Task: estimate the rev-vdW-DF2 result for the band of the bend of OH bonded to In and Zn (the lower in wavenumber of 2 such; one mode per cell) at the reacting site before the step O-H* + AlMe3 → O-AlMe2* + CH4 on a-InGaZnO4 terminated by OH at an areal density of 6.9 nm⁻² (cell area 1.2 nm²) (remark: such values missed their lab check in r2SCAN+rVV10; one small patch, and a learned potential made the glass; less sure, as it couples to atoms that were held).
Answer: harmonic vibrational wavenumber ν̃ 648 cm⁻¹

Q: What does RPBE at r2SCAN's lattice give for Mg at the In position neighboring the H interstitial (Mg_In–H_i) in zinc blende InP (charge 0, C3v symmetry, local vibrational mode: the 2nd highest of 8, shared by the defect's H and Mg, 2-fold degenerate) (remark: the cell may be too small)?
A: The harmonic vibrational frequency (64-site supercell, single k-point) is 442 cm⁻¹.

Task: estimate the PBEsol ΔSCF on r2SCAN+rVV10 geometries result for a surface Si atom (bonded to 3 N, and to Cl of the adsorbate; 0.5 Å above the adsorbate-free surface's top heavy atom; one of 2 alike) beside reacted AlCl3 (split into AlCl (on N) and 2 × Cl (on Si)) on pristine β-Si3N4(10-10) (at a coverage of 0.76/nm²) (remark: its lab check passed, but had no case like this; other products may be lower).
Answer: BE(Si 2p3/2) relative to E_vac of the surface prior to adsorption (single-line experimental calibration) 108.05 eV and Si 2p3/2 relative binding energy (substrate line set to zero) 0.78 eV

Q: What does ωB97M-V//ωB97X-D3(BJ) give for gaseous Fe(iPr-amd)2 (name: bis(N,N'-diisopropylacetamidinato)iron)?
A: The cation energy change on optimisation from the neutral molecule's geometry is -0.27 eV.

Task: estimate the TASK result for an O vacancy with added N near the interface of amorphous HfO2 on monolayer MoS2 (1.1 Å into the amorphous HfO2 from interface 1) (remark: one site in one model; one charge is only metastable; the defect moves or rebonds away from this site; the same calculation in HSE06 missed its lab check).
Answer: CTL (+3/+2) referenced to the VBM of single-layer MoS2 -0.06 eV

Q: What does r2SCAN on r2SCAN+rVV10 geometries give for a Ta atom (in a molecule with no bond to the surface; bonded to 5 N) of intact adsorbed Ta(NMe2)5 on NiAl(110) (clean surface) (at a coverage of 1.08/nm²) (remark: a charge-transfer final state, so the main line may lie higher)?
A: The Ta Bader charge (core-hole state, incl. hole charge) is 2.20 e and the increase in the adsorbate's Bader electron population with the core hole (an overestimate of the charge transfer) is 0.56.

Task: estimate the r2SCAN on HSE06 geometries result for B on Si's site next to N on O's site in Si2N2O in Cmc21 (charge -1, spin 1/2, about C1 symmetry, nucleus: N with 1 B at 1.51 Å and 1 Si at 1.69 Å, part of the defect and with the most spin) (remark: in a test radical the isotropic part was over 25% off the all-electron value).
Answer: isotropic hyperfine parameter A_iso of ¹⁴N 52.1 MHz and ¹⁴N dipolar HFCC A_dip (A∥ = A_iso + 2A_dip) 38.3 MHz

Task: estimate the LDA result for a parallel-aligned GaSe homobilayer with AbbA-BccB stacking order (-2% in-plane biaxial strain, sites labeled bottom to top, uppercase for anions and lowercase for cations) (remark: not checked against measurements).
Answer: absolute VBM position (referenced to the vacuum above) -5.739 eV and CBM energy referenced to the top-surface vacuum level -3.899 eV

Q: What does ωB97M-V/SMD//B3LYP-D4 give for the second transition state in the aqueous cleavage of the Zn-O bond of Zn(OH)(H2O)2-OSn(OH)3 (a cluster model of an oxide of In, Ga, Zn or Sn, such as IGZO or ITO) by H2O2 (keeping its O-O bond) (3 further explicit waters, etchant at 1 mol/L, a path on which the metal first binds the new group; at this point: H transfer)?
A: The Zn-O WBO (bond to leaving group) is 0.14, the IAO-derived charge of the zinc center is 1.56 e and the IAO partial charge of the leaving oxygen atom is -0.99 e.

Q: What does PBE0-D3(BJ)//ωB97X-D3(BJ) give for the product complex of the gas-phase protolysis Sc(Me-amd)Cp2 + HCl → Sc(Me-amd)CpCl + CpH (singlet; Me-amd: N,N'-dimethylacetamidinate) (remark: not checked against measurements)?
A: The relative enthalpy at 298 K (vs. separated reactants) is -56.5 kJ/mol.

Q: What does PBE0-D3(BJ)/SMD//B3LYP-D4 give for the aqueous cleavage of the Si-N bond of Si(NH2)3-NH2 (a cluster model of silicon nitride) by H3PO4 (4 further explicit waters, etchant at 1 mol/L, associative path) (remark: this method missed its lab check; in ωB97M-V/SMD it lies below a neighboring minimum, so is no barrier from that side)?
A: The TS3 free energy referenced to the free reactants (H transfer, 25 °C) is -80.7 kJ/mol.

Q: What does PBEsol on rescaled r2SCAN geometries give for (100) cleavage of Ge in Fd-3m, no. 227 (interlayer spacing 1.42 Å at the cleavage plane) (remark: not checked against measurements; may be of another magnetic state)?
A: The relaxed W_sep (1×1 cell, total for the two surfaces) is 3.01 J/m², the ideal work of separation W_sep to create two unrelaxed surfaces is 3.25 J/m² and the σ_max of the rigid traction–separation curve (estimated at the r²SCAN peak position) is 21.2 GPa.